First-principles data

## SrSi(BO<sub>3</sub>)<sub>2</sub> (R-3, No. 148)
GGA-PBE results
density: 3.70 g/cm^3
formation energy ΔE<sub>cp</sub> relative to the most competing phases: 90 meV per atom
cohesive energy (E<sub>coh</sub>): 6.40 eV per atom

## Rb<sub>2</sub>SeS<sub>4</sub> (C2/m, No. 12)
r²SCAN+rVV10 results
density: 3.29 g/cm^3
formation energy ΔE<sub>cp</sub> relative to the most competing phases: 21 meV per atom
cohesive energy (E<sub>coh</sub>): 3.09 eV per atom